First-principles data

crystal; symmetry; theory; result
Mn3La2Sb3O14; C2/m, #12; r2SCAN+U; "average atomic basin volume of lanthanum from Bader analysis 17.6 Å3; average atomic basin volume of manganese from Bader analysis 10.3 Å3; average atomic basin volume of antimony from Bader analysis 8.9 Å3; average atomic basin volume of oxygen from Bader analysis 13.3 Å3"
Bi2Sc2Ca2P; I4/mmm, #139; r2SCAN+rVV10; "average atomic basin volume of calcium from Bader analysis 16.5 Å3; average atomic basin volume of scandium from Bader analysis 12.4 Å3; average atomic basin volume of bismuth from Bader analysis 54.7 Å3; average atomic basin volume of phosphorus from Bader analysis 28.2 Å3"
In2RhCa3; C2/c, #15; r²SCAN; "average atomic basin volume of calcium from Bader analysis 16.4 Å3; average atomic basin volume of rhodium from Bader analysis 30.2 Å3; average atomic basin volume of indium from Bader analysis 41.3 Å3"
Zn2BaSi2O7; Cmcm, #63; r²SCAN; "average atomic basin volume of barium from Bader analysis 26.4 Å3; average atomic basin volume of zinc from Bader analysis 10.5 Å3; average atomic basin volume of silicon from Bader analysis 2.9 Å3; average atomic basin volume of oxygen from Bader analysis 16.4 Å3"
Cs3KAu3; C2/m; r²SCAN; "average atomic basin volume of cesium from Bader analysis 47.0 Å3; average atomic basin volume of potassium from Bader analysis 30.2 Å3; average atomic basin volume of gold from Bader analysis 49.2 Å3"
Cu10LaCa; Pmmm, #47; r²SCAN; "average atomic basin volume of calcium from Bader analysis 13.2 Å3; average atomic basin volume of lanthanum from Bader analysis 20.8 Å3; average atomic basin volume of copper from Bader analysis 14.7 Å3"
CaYNi2Si4; Amm2; r²SCAN; "average atomic basin volume of calcium from Bader analysis 12.6 Å3; average atomic basin volume of yttrium from Bader analysis 14.8 Å3; average atomic basin volume of nickel from Bader analysis 15.4 Å3; average atomic basin volume of silicon from Bader analysis 18.3 Å3"
YZrCu; Cmcm; r²SCAN; "average atomic basin volume of yttrium from Bader analysis 16.9 Å3; average atomic basin volume of zirconium from Bader analysis 27.0 Å3; average atomic basin volume of copper from Bader analysis 21.9 Å3"
SnIr5Mg2B2; P4/mbm, #127; r²SCAN; "average atomic basin volume of magnesium from Bader analysis 5.3 Å3; average atomic basin volume of iridium from Bader analysis 20.0 Å3; average atomic basin volume of tin from Bader analysis 13.8 Å3; average atomic basin volume of boron from Bader analysis 6.4 Å3"
Sn3F8; P2_1/c, #14; r2SCAN+rVV10; "average atomic basin volume of tin from Bader analysis 17.4 Å3; average atomic basin volume of fluorine from Bader analysis 14.1 Å3"
U2PaRb3O9; P-3m1, #164; r²SCAN; "average atomic basin volume of rubidium from Bader analysis 22.3 Å3; average atomic basin volume of protactinium from Bader analysis 15.7 Å3; average atomic basin volume of uranium from Bader analysis 15.4 Å3; average atomic basin volume of oxygen from Bader analysis 14.8 Å3"
C8H16CuN2O5; Pmmn, #59; r2SCAN+rVV10; "average atomic basin volume of nitrogen from Bader analysis 8.2 Å3; average atomic basin volume of hydrogen from Bader analysis 5.1 Å3; average atomic basin volume of copper from Bader analysis 10.9 Å3; average atomic basin volume of carbon from Bader analysis 7.1 Å3; average atomic basin volume of oxygen from Bader analysis 16.4 Å3"
TiPtMnO6; P-31c, #163; r2SCAN+U; "average atomic basin volume of manganese from Bader analysis 6.9 Å3; average atomic basin volume of platinum from Bader analysis 12.1 Å3; average atomic basin volume of titanium from Bader analysis 6.6 Å3; average atomic basin volume of oxygen from Bader analysis 10.6 Å3"
C9H14N2O2; P-1, #2; r2SCAN+rVV10; "average atomic basin volume of carbon from Bader analysis 7.4 Å3; average atomic basin volume of hydrogen from Bader analysis 6.0 Å3; average atomic basin volume of oxygen from Bader analysis 17.3 Å3; average atomic basin volume of nitrogen from Bader analysis 13.2 Å3"
Au4AtCl3; Cmm2, #35; r2SCAN+rVV10; "average atomic basin volume of gold from Bader analysis 23.5 Å3; average atomic basin volume of astatine from Bader analysis 40.6 Å3; average atomic basin volume of chlorine from Bader analysis 25.8 Å3"
SrPt5Ga2; Immm; r²SCAN; "average atomic basin volume of strontium from Bader analysis 17.3 Å3; average atomic basin volume of platinum from Bader analysis 20.3 Å3; average atomic basin volume of gallium from Bader analysis 11.6 Å3"
Rb7O2I3; Cmmm, #65; r2SCAN+rVV10; "average atomic basin volume of rubidium from Bader analysis 29.2 Å3; average atomic basin volume of oxygen from Bader analysis 20.8 Å3; average atomic basin volume of iodine from Bader analysis 58.9 Å3"
BiTeSe4; P2/m; r2SCAN+rVV10; "average atomic basin volume of bismuth from Bader analysis 22.6 Å3; average atomic basin volume of tellurium from Bader analysis 22.0 Å3; average atomic basin volume of selenium from Bader analysis 30.3 Å3"
cation-ordered wurtzite WZn3N4; -; r²SCAN; "average atomic basin volume of zinc from Bader analysis 10.6 Å3; average atomic basin volume of tungsten from Bader analysis 11.6 Å3; average atomic basin volume of nitrogen from Bader analysis 13.5 Å3"
SnZnCu2Se2S2; Fmm2, #42; r²SCAN; "average atomic basin volume of copper from Bader analysis 14.6 Å3; average atomic basin volume of zinc from Bader analysis 14.0 Å3; average atomic basin volume of tin from Bader analysis 20.2 Å3; average atomic basin volume of selenium from Bader analysis 28.7 Å3; average atomic basin volume of sulfur from Bader analysis 25.2 Å3"
S4Br2O15; P1; r2SCAN+rVV10; "average atomic basin volume of sulfur from Bader analysis 4.0 Å3; average atomic basin volume of bromine from Bader analysis 19.0 Å3; average atomic basin volume of oxygen from Bader analysis 15.5 Å3"
Ir2NbTaLa; I-4m2, #119; r²SCAN; "average atomic basin volume of lanthanum from Bader analysis 21.9 Å3; average atomic basin volume of tantalum from Bader analysis 15.8 Å3; average atomic basin volume of niobium from Bader analysis 15.2 Å3; average atomic basin volume of iridium from Bader analysis 26.7 Å3"
PtRh5Mg2B2; P4/mbm, #127; r²SCAN; "average atomic basin volume of magnesium from Bader analysis 5.5 Å3; average atomic basin volume of rhodium from Bader analysis 17.9 Å3; average atomic basin volume of platinum from Bader analysis 17.7 Å3; average atomic basin volume of boron from Bader analysis 7.0 Å3"
Hf4Ni3Pd; Pmm2; r²SCAN; "average atomic basin volume of hafnium from Bader analysis 14.3 Å3; average atomic basin volume of nickel from Bader analysis 18.1 Å3; average atomic basin volume of palladium from Bader analysis 21.6 Å3"